TiRu6Si5 (Cmmm)
functional: PBEsol
density of states within about 0.4 eV of the Fermi energy: 0.201 states/eV per atom
GH: 116.7 GPa
Young's modulus (Voigt–Reuss–Hill average): 306.2 GPa
Hill-averaged Poisson ratio: 0.312
longitudinal wave speed cL in a polycrystal: 6.989 km s⁻¹
transverse wave speed cT in a polycrystalline solid: 3.651 km s⁻¹

W2Re2S5Te3 (P3m1), +2% biaxial strain in the (0001) plane
functional: HSE06+D3(BJ)
density of states within about 0.4 eV of the Fermi energy: 0.305 states/eV per atom

HgSnBi2 (P42/mmc)
functional: HSE06
density of states within about 0.4 eV of the Fermi energy: 0.479 states/eV per atom

RuCo2Ni2Si10 (R3m), -3.6% (0001) biaxial strain
functional: HSE06
density of states within about 0.4 eV of the Fermi energy: 0.195 states/eV per atom

CaCu4As2 (P42/mnm), on the lattice of CaCu4P2
functional: PBEsol
density of states within about 0.4 eV of the Fermi energy: 0.223 states/eV per atom

La2YNi9 (R-3m)
functional: HSE06
density of states within about 0.4 eV of the Fermi energy: 0.501 states/eV per atom

ZrNb2VN4 (P2/m), ISPIN = 1
functional: PBEsol
density of states within about 0.4 eV of the Fermi energy: 0.576 states/eV per atom
ΔE with respect to the FM-initialized state: 6.79 meV per V atom

Hf4MoN3 (P63/mmc)
functional: mBEEF
density of states within about 0.4 eV of the Fermi energy: 0.502 states/eV per atom

Ni2Pd2Au3In2 (P-1), P-1 order with 57% unlike pairs
functional: SG4
density of states within about 0.4 eV of the Fermi energy: 0.548 states/eV per atom

NpIr2 (R-3m)
functional: r2SCAN
density of states within about 0.4 eV of the Fermi energy: 1.109 states/eV per atom
largest on-site spin moment: 3.533 Bohr magnetons
measured: NpIr2 (cubic Laves phase (MgCu2 type), Fd-3m): ordered moment = 0.6 μB (for Np, neutron diffraction or Mössbauer)

TiMo15 (Pm-3m)
functional: LDA
remark: doubtful
density of states within about 0.4 eV of the Fermi energy: 0.554 states/eV per atom

Ta4ReTe10 (Cm), +2% (001) biaxial strain
functional: r²SCAN+rVV10
density of states within about 0.4 eV of the Fermi energy: 0.478 states/eV per atom
E_strain: 5.458 meV atom⁻¹
mean biaxial stress (tension positive): 1.596 GPa

In4SbAs3Si4S4 (R3m)
functional: PBEsol
density of states within about 0.4 eV of the Fermi energy: 0.064 states/eV per atom

Ti4InAs3 (P63/mmc)
functional: mBEEF
density of states within about 0.4 eV of the Fermi energy: 0.657 states/eV per atom

MgLu2B6 (P63/mmc)
functional: rev-vdW-DF2
density of states within about 0.4 eV of the Fermi energy: 0.270 states/eV per atom

AlB2-type MnB2 (P6/mmm), +2.25% shear strain between [1-100] and [0001]
functional: HISS
density of states within about 0.4 eV of the Fermi energy: 0.066 states/eV per atom

Ag2P2S7 (C2/m)
functional: BEEF-vdW
density of states within about 0.4 eV of the Fermi energy: 0.572 states/eV per atom

W2MoCo2Ni7 (C2/m), -4.5% biaxial strain in the (010) plane
functional: HSE12s
density of states within about 0.4 eV of the Fermi energy: 0.582 states/eV per atom

NbVTi4Si2C8 (Pm)
functional: PBEsol
density of states within about 0.4 eV of the Fermi energy: 0.364 states/eV per atom

TiTa3Nb2Ru6 (P4mm)
functional: HISS
density of states within about 0.4 eV of the Fermi energy: 0.375 states/eV per atom

Ba5SrLa2Sn8 (I4/mmm)
functional: MS-B86bl
density of states within about 0.4 eV of the Fermi energy: 0.611 states/eV per atom

Ga3Al5N7As (P3m1)
functional: PBEsol
density of states within about 0.4 eV of the Fermi energy: 0.089 states/eV per atom

MnAu9Cu2 (P4/mmm)
functional: r2SCAN
density of states within about 0.4 eV of the Fermi energy: 0.315 states/eV per atom
spin polarization around the Fermi energy: -18.86 %
largest on-site spin moment: 4.272 Bohr magnetons

FeAu2In (Pmmm)
functional: HSE03
density of states within about 0.4 eV of the Fermi energy: 0.290 states/eV per atom
largest on-site spin moment: 3.268 Bohr magnetons